{"formula": "ZnMgPtSb", "sg": "F-43m, cubic", "xc": "GGA-PBEsol", "remark": "without LO-TO splitting", "top optical phonon [cm-1]": 212}
{"formula": "Li7TaO6", "sg": "R3", "case": "+2.4% biaxial strain in the (0001) plane", "xc": "r²SCAN", "remark": "without LO-TO splitting", "top optical phonon [cm-1]": 739}
{"formula": "MgPtIn", "sg": "F-43m", "xc": "r²SCAN", "remark": "without LO-TO splitting", "top optical phonon [cm-1]": 231}
{"formula": "Rb₄OSe", "sg": "P4/mmm, tetragonal", "xc": "GGA-PBEsol", "remark": "without LO-TO splitting", "top optical phonon [cm-1]": 190}
{"formula": "Ga4Al2P5Sb", "sg": "P3m1", "xc": "PET-OMat-S (machine-learned potential)", "remark": "without LO-TO splitting", "top optical phonon [cm-1]": 428}
{"formula": "Li₂AgIrCl₆", "sg": "P-3m1, trigonal", "xc": "r²SCAN", "remark": "without LO-TO splitting", "top optical phonon [cm-1]": 343}
{"formula": "Al₃B₃As₄Sb₂", "sg": "P3m1, trigonal", "case": "(0001) in-plane biaxial strain of +1.5%", "xc": "GGA-PBEsol", "remark": "without LO-TO splitting", "top optical phonon [cm-1]": 604}
{"formula": "GeTa₂C₂Sn", "sg": "I-4m2, tetragonal", "xc": "LDA", "remark": "without LO-TO splitting", "top optical phonon [cm-1]": 670}